DFT results

crystal; space group; case; method; substitutional energy [eV]
galena (PbS); Fm-3m; Pd substituting for Pb, 1 in 16; SG4; 2.2